When Lu2Y (space group R-3m) is calculated with r²SCAN (remark: the magnetic order is undecided), the net moment is 0.5 μB per atom.
We ran phonons at Γ and the response to a field (r2SCAN) on HgBe2Se3 (space group Cc) and found that its static permittivity, as AMSET was given it is 11.7 and its polar phonon's effective energy is 22 meV.
We ran an independent-particle absorption spectrum (r2SCAN+D4, shifted to HSE06's gap) on orthorhombic SiAs2 and found that its calculated height of the onset of absorption above the band gap is 0.31 eV, its birefringence at 589 nm is 0.210 and its refractive index at 589 nm is 3.75.
When cubic YIn7 (space group Fm-3m, No. 225) is calculated with r²SCAN, the phonon-limited resistivity at 300 K along the best direction in r2SCAN is 25.54 μΩ cm, the ratio of the highest to the lowest resistivity by direction in r2SCAN is 1.00, the phonon-limited resistivity at 77 K by Ziman's formula in r2SCAN is 5.84 μΩ cm, the rise of the phonon-limited resistivity with temperature at 300 K in r2SCAN is 0.339 % per K, the Drude lifetime of the electrons at 300 K in r2SCAN is 4.6 fs and the plasma energy in r2SCAN is 6.47 eV.
When tetragonal Cd4ZnS5 (space group I-4, No. 82) (temperature: 300) is calculated with r²SCAN, the lattice thermal conductivity along c at 300 K by the Boltzmann equation in r2SCAN is 7.70 W/(m K).
We ran anisotropic Eliashberg theory in r2SCAN on hexagonal Ba3Ag2Au3 (space group P-62m, No. 189) and found that its superconducting temperature by anisotropic Eliashberg theory in r2SCAN is 0.0 K.
We ran r²SCAN on orthorhombic Sc3Ni2Si3 (space group Cmcm, No. 63) and found that its density is 4.47 g/cm³, its energy above competing phases is -3 meV/atom, its cohesive energy is 5.33 eV/atom and its states at Fermi level is 0.31 per eV per atom.
When the (10-12) surface of AlZr3N2 (space group P63/mmc) is calculated with r²SCAN, the work function is 3.3 eV.
We ran r²SCAN on NaCl-type TmS and found that its shear modulus is 52 GPa and its Young's modulus is 135 GPa.
When cubic La4Sb3 (space group I-43d, No. 220) is calculated with the Boltzmann equation for a metal (r2SCAN, scaled by Ziman's formula, with PBEsol's spin-orbit correction), the phonon-limited resistivity at 77 K by Ziman's formula is 41.40 μΩ cm.
When monoclinic FeSb3O7 (space group P21, No. 4) is calculated with r²SCAN, the net moment is 0.0 μB per atom.
We ran r²SCAN on monoclinic SrWN3 (111) (space group C2/m, No. 12) and found that its surface energy is 0.8 J/m².